{"formula": "LaCuHf₂N₄", "sg": "Cmcm, #63", "case": "S-for-N substitution (next to 4 Hf), 1 in 16", "xc": "HSE06", "calculated widest gap in the density of states around EF [eV]": 0.796, "calculated HOMO-LUMO energy gap ΔEHL [eV]": 0.000}
{"formula": "MoSi7C8", "sg": "I-4m2", "case": "neutral C vacancy (next to 1 Mo and 3 Si), 32-atom cell, from the pure elements", "xc": "HSE06", "remark": "doubtful: it includes the strain energy of another functional's geometry", "E_f [eV]": 1.92}
{"formula": "Heusler NbRu₂Al", "case": "Co-for-Ru substitution, 1 in 16", "xc": "HISS", "remark": "doubtful", "electronic DOS in a window of about ±0.4 eV centered on the Fermi energy [states/eV per atom]": 0.213}
{"formula": "Ca₄GeS₅", "sg": "I4, #79", "case": "(100)-oriented surface, 17.7 Å film", "xc": "HSE06", "ionisation energy [eV]": 4.73}
{"formula": "Sc3URe8", "sg": "P3m1", "xc": "MACE-MPA-0 (machine-learned potential)", "remark": "doubtful: the cell and its end members may not have kept one structure", "ΔE_mix vs. P63/mmc URe₂ and P63/mmc ScRe₂ [meV atom⁻¹]": 44.00}
{"formula": "MgMoRh₂", "sg": "P4/mmm, #123", "xc": "rev-vdW-DF2", "electronic DOS in a window of about ±0.4 eV centered on the Fermi energy [states/eV per atom]": 0.653}
{"formula": "GeBiGaTe₄", "sg": "C2/m, #12", "case": "two-dimensional crystal, 2 layers", "xc": "r²SCAN+rVV10", "remark": "doubtful: the cells may differ in a second way, such as a distortion that only some of them made, so their differences needn't come from the stated change", "cleaving energy [J/m^2]": -0.08}
{"formula": "Pt₂Cu₃", "sg": "P4₂/m, #84", "case": "(110)-oriented surface, 8.2 Å film", "xc": "vdW-DF-C09", "E_vac − EF [eV]": 4.84}